Calculated properties

Sc2BiSbS4 [C2] was studied in HSEsol (remark: doubtful: the cell and its end members may not have kept one structure), where its energy of mixing from ScBiS2 and ScSbS2 in the C2/c structure equals -0.612 meV/atom.